According to HSE06 hybrid DFT, Rh$_5$Pt (P4/mmm, No. 123) (fixed Pd$_5$Pt cell) (remark: doubtful: it relaxed to a cell whose proportions differ from the given one's by over 8%; without LO-TO splitting) has an ω$_{max}$(Γ) of 200 1/cm.

According to PET-MAD-S 1.6 (machine-learned potential), MgZn$_2$SeTe$_2$ (P3m1, No. 156) (remark: without LO-TO splitting) has an ω$_{max}$(Γ) of 296 1/cm.

At the optB86b-vdW level, ZrTiCu (P4/mmm) shows a formation energy per atom of -0.1 eV/atom.

According to RPA@PBEsol, PdPtH$_6$ (R$\bar{3}$, No. 148) (remark: doubtful: it includes the strain energy of another functional's geometry) has a formation energy per atom of 0.2 eV/atom.